MoI3 on Si-precovered (17.7 nm⁻²), Si-terminated Mo3Si(110), periodic surface cell of 1.35 square nanometres | rev-vdW-DF2 (remark: the surface itself rearranges; the search may have missed a lower arrangement of the layer) | shortest Mo–Si bond length between adsorbate and surface 2.44 angstrom | shortest I–Si bond length between adsorbate and surface 2.69 angstrom | longest Mo-I bond length in the adsorbate 2.98 angstrom